Calculated properties

chalcopyrite CuGaS2, Na-on-Ga substitution (NaGa), 1 out of 8
functional: SOGGA
energy of substitution: 1.29 eV

Ta2MoAlN2 (#129), Ga-on-Al substitution (GaAl), 1 out of 8
functional: HSE
energy of substitution: 0.40 eV